DFT results

When monoclinic La$_{2}$AlSi (010) (space group P2$_{1}$/m) (12.2 Å thick film) is calculated with PBEsol, the N(E) within ~0.2 eV of E$_{F}$ is 0.727 states/eV per atom.

We ran optB88-vdW on monoclinic PdAu$_{6}$In$_{2}$ (010) (space group C2/m) (8.2 Å thick film) (remark: doubtful) and found that its N(E) within ~0.2 eV of E$_{F}$ is 0.312 states/eV per atom.